First-principles data

With ωB97X-D3(BJ), we obtain for gaseous Ti(OEt)2⁺ (doublet, cation of: diethoxotitanium) a Ti–O distance (center to ligand) of 1.739 Å and an oxygen–titanium–oxygen angle of 131 deg. Calculations on Br(ads) on bare Mo(110), atomic adsorption (0.89/nm² coverage) with RPBE yield a min. d(Br–Mo), adsorbate Br to surface Mo of 2.68 Å. Calculations on a surface In atom (bonded to 6 O; 1.2 Å below the surface's top heavy atom; one of 10 alike) of bixbyite-phase In2O3(111) after hydroxylation, with 3.4 OH/nm² in bridging positions with PBEsol ΔSCF on r2SCAN+rVV10 geometries yield an In 3d5/2 binding energy shift relative to the substrate peak of 0.39 eV. With PBE0-D3(BJ)//ωB97X-D3(BJ), we obtain for gaseous PhCN (name: benzonitrile) (remark: this method's mean absolute error is over its lab check's limit) an electron affinity E(optimized neutral) − E(optimized anion) of 0.23 eV.